Computed values

A Be_C center in 4H-SiC (space group P6_3mc, No. 186) (4H polytype, quasi-cubic (k) C site, charge -2) was studied in PBEsol (partly with r2SCAN force constants) + T-matrix (remark: not checked against measurements; the defect's scattering is probably a little low; a charged defect's resonance can depend on the cell's size; the change in the bonds probably reaches beyond the atoms calculated), where its lowest phonon resonance frequency (sharp or broad resonance) in the scattering phase shifts equals 7.7 THz.
Within r2SCAN + T-matrix, a Zn_Si center in diamond cubic Si (space group Fd-3m, No. 227) (charge -2) (remark: not checked against measurements) is found to have a lowest phonon resonance frequency (sharp or broad resonance) in the scattering phase shifts of 3.1 THz.
Within HSE06 (partly with r2SCAN force constants) + T-matrix, a Li_i center in alpha-Ga2O3 (space group R-3c, No. 167) (charge +1) (remark: not checked against measurements; the defect's scattering is probably a little low; a charged defect's resonance can depend on the cell's size) is found to have a lowest phonon resonance frequency (sharp or broad resonance) in the scattering phase shifts of 8.3 THz.
Within r2SCAN + T-matrix, a Si_N center in wurtzite AlN (charge +1, 2 unpaired electrons) (remark: not checked against measurements; the defect's scattering is probably a little low; a charged defect's resonance can depend on the cell's size; leaves out scattering by the defect's spin or reorientation) is found to have a lowest phonon resonance frequency (sharp or broad resonance) in the scattering phase shifts of 3.8 THz.
Within PBEsol (partly with r2SCAN force constants) + T-matrix, a B_Ga center in GaInZnO4 (space group R3m, No. 160) (ordered model, charge +2, B relaxed off the site) (remark: not checked against measurements; the defect's scattering is probably a little low; a charged defect's resonance can depend on the cell's size; the real, disordered material conducts heat much less well) is found to have a lowest phonon resonance frequency (sharp or broad resonance) in the scattering phase shifts of 2.4 THz.